crystal; space group; system; theory; remark; result
hydroxylated monoclinic HfO2(-111), with 2.3 terminal OH and 2.3 bridging OH per nm²; -; "band of the bend of CH bonded to two C and Hf (the 2nd highest in wavenumber of 6 such; 2 modes per cell) at the reacting site after the step O-H* + HfCp2Cl2 → O-Hf(C5H5)2Cl* + HCl, 1.3 nm² cell"; GGA-PBEsol; "not checked against measurements; the product may have lower forms"; infrared intensity (per cell, field normal to the surface) 0.1 km/mol
ordered Ga₀.₂₅Al₀.₇₅P; P-43m; F-for-P substitution, ordered alloy; r²SCAN; -; "Bader charge of the F atom (defect charge +2) -0.96 e; Bader charge of the F atom (defect charge 0) -1.00 e"